- substitutional aluminum (Al_Ga) with additional fluorine near the a-HfO₂/a-InGaZnO₄ heterointerface, 1.0 Å from interface 1 on the amorphous InGaZnO₄ side: r2SCAN (remark: one site in one model; not checked against measurements) binding energy (positive if bound) relative to interstitial F 5.0 Å into the amorphous InGaZnO4 (Fermi level at the CBM of amorphous InGaZnO4) -0.27 eV